Crystal & Case & Theory & Result \\
\hline
gas-phase reaction Hf(N(CH3)2)3Cp + SiH3OH → Hf(N(CH3)2)2(OSiH3)Cp + HN(CH3)2 & second reactant: a molecular model of a lone silanol, in its smallest model; surface modeled: silica & ωB97X-D3(BJ) & activation entropy ΔS‡ at 298 K and 1 bar for the singlet pathway from isolated reactants -202.9 J/(mol K); ΔE_ZPE (singlet TS minus separated reactants) 7.8 kJ mol⁻¹ \\
gas-phase abstraction Ru(PhEt)(chd) + CH3 → Ru(cyclo[CH2CHCHCHCHCH])(PhEt) + CH4 & PhEt: ethylbenzene, chd: 1,3-cyclohexadiene & ωB97X-D3(BJ) & ΔS‡(298 K, 1 bar) relative to separated reactants on the doublet surface -150.3 J/(mol K); change in zero-point energy on going from the free reactants to the doublet transition state -2.1 kJ mol⁻¹ \\
gas-phase protolysis SiH3N(CH3)2 + CH3OH → SiH2(N(CH3)2)(OCH3) + H2 & - & ωB97X-D3(BJ) & activation entropy ΔS‡ at 298 K and 1 bar for the singlet pathway from isolated reactants -171.3 J/(mol K); ΔE_ZPE (singlet TS minus separated reactants) -2.4 kJ mol⁻¹ \\
the gas-phase protolysis Al(CH3)2Cl + HI → Al(CH3)2I + HCl & - & ωB97X-D3(BJ) & activation entropy ΔS‡ at 298 K and 1 bar for the singlet pathway from isolated reactants -151.5 J/(mol K); ΔE_ZPE (singlet TS minus separated reactants) -0.7 kJ mol⁻¹ \\